DFT results

a-In-Ga-O (cation ratio In:Ga = 2:1), O atom (bonded to 3 In and 1 Ga at 1.97 to 2.23 Å), sample 8, generated by quenching, no defect introduced
functional: r²SCAN
remark: such values missed their lab check; a learned potential made the glass
¹⁷O quadrupolar coupling constant C_Q: 1.62 MHz
asymmetry η_Q of the quadrupole coupling tensor: 0.61